First-principles data

cubic VCr₂Mn(110) slab in F4̄3m, slab thickness = 6.0 Å / rMS-RPBEl (remark: doubtful: it includes the strain energy of another functional's geometry) / surface energy γ 3.34 J m-2
Ba5Ga in P4/mmm, (110) surface, 5.8 Å film / DFT-PBEsol / surface energy γ 0.38 J m-2
tetragonal Ti₄Co(100) slab in I4/m, slab thickness = 7.0 Å / DFT (LDA) (remark: doubtful: it includes the strain energy of another functional's geometry) / surface energy γ 2.28 J m-2
monoclinic TaNi₄Ga(100) slab in C2/m, slab thickness = 6.4 Å / DFT-PBEsol / surface energy γ 2.05 J m-2